First-principles data

HSE06 gives the Bi_Ge defect in a sheet of Ge2AlTaO6 (substitution level 1/6) a theoretical max. energy gap near EF of 2.605 eV, a theoretical energy of the lowest unoccupied state relative to the highest occupied state of 1.170 eV, a total spin magnetic moment of the cell of 1 Bohr magnetons and a highest spin magnetic moment among all atomic sites of 0.317 Bohr magnetons.